Computed values

* hexagonal GST124: RPBE (remark: doubtful) DOS near EF (about ±0.2 eV) 0.306 states/eV per atom
* PtNiGeSi (Pmn21, orthorhombic): LAK DOS near EF (about ±0.2 eV) 0.240 states/eV per atom
* zirconium thallium carbide MAX phase: DFT (r2SCAN) DOS near EF (about ±0.2 eV) 0.268 states/eV per atom
* Fe2Si (P63/mmc): DFT (PBEsol) (remark: doubtful: the average over energy may be far from the value at the Fermi level itself, and can even change the other way) DOS near EF (about ±0.2 eV) 0.987 states/eV per atom, spin polarization near EF -38.25 %